First-principles data

MgZnGeSeBrCl₃ (Pm, No. 6) by DFT-HSE06 → calculated E_g^dir 2.90 eV, calculated band gap with SOC 2.80 eV
Hf₅Si₃N (P6₃/mcm, No. 193) by DFT-r2SCAN → theoretical density 11.30 g/cc, decomposition energy ΔE_d (compound minus competing phases) -15 meV/atom, E_coh per atom 6.72 eV atom⁻¹, density of states at the Fermi level 0.30 per eV per atom
TiMoCoSi₂ (Imm2, No. 44) by DFT-r2SCAN → E_form -0.58 eV atom⁻¹
Mg₃Al₁₄O₂₄ (P3̄m1, No. 164) by DFT-r2SCAN → net spin moment 0.00 μB/atom
HgZnGa3As3Se2 (Pmn21) by r2SCAN+rVV10 → theoretical density 6.04 g/cc, decomposition energy ΔE_d (compound minus competing phases) 18 meV/atom, E_coh per atom 3.09 eV atom⁻¹
Li₂Tl₂GeS₄ (C222, No. 21) by DFT-r2SCAN → high-frequency dielectric constant ε_∞ (r2SCAN) 5.12
CoGeO4 (Cmmm) by DFT-r2SCAN → net spin moment 0.17 μB/atom
SrMg15As8N24 (P1), no spin by r2SCANh → theoretical density 3.95 g/cc
ZrTe₅ (Cmcm, No. 63) by r2SCAN+D4 → cell volume per atom 34.4 A^3/atom
Ni₆IrZn₃Ga₂ (P1, No. 1), (2̄ 2 1) facet, no spin by DFT-r2SCAN → surface energy per unit area 1.70 J/m^2
NaCaSnSbO₆ (R3̄, No. 148) by DFT-r2SCAN → cell volume per atom 13.1 A^3/atom
VSbO₅ (P2₁, No. 4) by r2SCAN+U+rVV10 → K_0 38 GPa
RbNaTlGaF₆ (F4̄3m, No. 216), (1 1 1) facet by DFT-r2SCAN → surface energy per unit area 0.46 J/m^2
Tl₂Zr₈N₇ (P3̄m1, No. 164) by r2SCAN+rVV10 → theoretical density 8.63 g/cc, decomposition energy ΔE_d (compound minus competing phases) 57 meV/atom, E_coh per atom 6.72 eV atom⁻¹, density of states at the Fermi level 0.41 per eV per atom
NaCaAlH₂F₄ (P321, No. 150) by r2SCAN+rVV10 → calculated E_g^dir 4.32 eV
CrAs (P63/mmc) by DFT-r2SCAN → largest local moment 2.83 μ_B, magnetisation μ_0M 0.00 T, Fermi-level spin polarization magnitude 0.00 %, min(E_non-FM) − E_FM -25 meV per magnetic atom; vs experimental value: CrAs (MnP type, Pnma): ordered moment 1.7 μB (for Cr, double-helical magnetic order); CrAs (zincblende, F-43m): saturation magnetisation 0.704 T
Cu2O (Pbcm) by r2SCAN+U+rVV10 → shear modulus μ 9 GPa, E 26 GPa; vs experimental value: Cu2O (cuprite, Pn-3m): shear modulus 10.35 GPa, Young's modulus 30.12 GPa (293 K)
MgNb₂O₄ (Pnnm, No. 58), neutral v_Nb by DFT-r2SCAN → net magnetic moment of the vacancy supercell relative to the pristine supercell 1 μ_B
wurtzite-derived Zn₃WN₄ by r2SCAN+rVV10 → shear modulus μ 65 GPa, E 174 GPa
LiMoO2 (P-1) by HSE06 with spin-orbit coupling → HSE06 direct–fundamental gap difference including SOC 0.12 eV, HSE06 band gap reduction due to spin-orbit coupling 0.02 eV
CuAs₂O₆ (C2/m, No. 12) by DFT-r2SCAN → theoretical density 5.75 g/cc, decomposition energy ΔE_d (compound minus competing phases) -11 meV/atom, E_coh per atom 4.12 eV atom⁻¹
BaAlSi (P6̄m2, No. 187) by DFT-r2SCAN → shear modulus μ 41 GPa, E 97 GPa
NaLi2Sc4Mo5Co2 (P4/mmm) by DFT-r2SCAN (remark: the magnetic order is undecided) → largest local moment 1.24 μ_B, magnetisation μ_0M 0.03 T, Fermi-level spin polarization magnitude 3 %, min(E_non-FM) − E_FM 0.6 meV per magnetic atom
Co₈(TeO₄)(SO₄)₇ (Cmm2, No. 35) by r2SCAN+U → cell volume per atom 11.5 A^3/atom
Cd₂P₃Cl (C2/c, No. 15) by r2SCAN+rVV10 → theoretical density 4.41 g/cc, decomposition energy ΔE_d (compound minus competing phases) -8 meV/atom, E_coh per atom 2.93 eV atom⁻¹
KSr2Si3ON5 (P21/c) by DFT-r2SCAN → theoretical density 3.77 g/cc, decomposition energy ΔE_d (compound minus competing phases) 66 meV/atom, E_coh per atom 5.26 eV atom⁻¹
Mg₄Be₆O(PO₄)₆ (P23, No. 195) by DFT-r2SCAN → net spin moment 0.00 μB/atom
SrNdAlGeO₆ (I4̄, No. 82) by DFT-r2SCAN → theoretical density 6.57 g/cc
NbV₇F₁₆ (Immm, No. 71), (0 1 0) facet, slab: large by the study of adsorption in HSE06+D4 (starting from r2SCAN's structures) → E_ads(H) from HSE06+D4 -0.58 eV
TiVSe₄ (P2/m, No. 10) by r2SCAN+rVV10 → energy of exfoliation 22.5 meV/Å²
Na₄Zr₃O₈ (P4₁32, No. 213) by DFT-r2SCAN → shear modulus μ 50 GPa, E 121 GPa
Y₁₇Zr₂N₂₁ (I4/mmm, No. 139) by DFT-r2SCAN → theoretical density 5.88 g/cc, decomposition energy ΔE_d (compound minus competing phases) 153 meV/atom, E_coh per atom 6.28 eV atom⁻¹, density of states at the Fermi level 0.09 per eV per atom